First-principles data

Task: estimate the r2SCAN+rVV10 result for glassy AlCaSiOxNy (Al:Ca:Si = 65:19:16, O:N = 62:38) (remark: a learned potential made the glass; this method failed its lab check; its conductivities tend to be low).
Answer: κ_AF at 100 K 0.501 W/m-K, κ_AF at 150 K 0.768 W/m-K, κ_AF at 200 K 0.963 W/m-K, κ_AF at 250 K 1.10 W/m-K, κ_AF at 400 K 1.33 W/m-K and κ_AF at 500 K 1.41 W/m-K

Q: What does r²SCAN give for glassy Hf0.88Si0.12O2 (remark: a learned potential made the glass)?
A: The ε_s is 16.154.

Task: estimate the HSE06 result for Ni at an interstitial site in glassy Si–N–O (40 at.% Si, 40 at.% N and 20 at.% O) (remark: this method missed its lab check in oxides; a learned potential made the glass).
Answer: spread (1σ) across sites of the vertical defect level above E_v for charge +2 to +1 0.39 eV and spread (1σ) across sites of the vertical defect level above E_v for charge 0 to +1 0.63 eV

Task: estimate the r2SCAN+rVV10 result for glassy Ta0.69Ga0.26Bi0.05O2.19 (remark: a learned potential made the glass).
Answer: Cahill-Pohl minimum thermal conductivity at 300 K 0.77 W/m-K, Cahill minimum lattice thermal conductivity κ_min at high temperature 0.83 W/m-K, longitudinal sound velocity 4.11 km s⁻¹ and transverse elastic wave velocity 2.20 km s⁻¹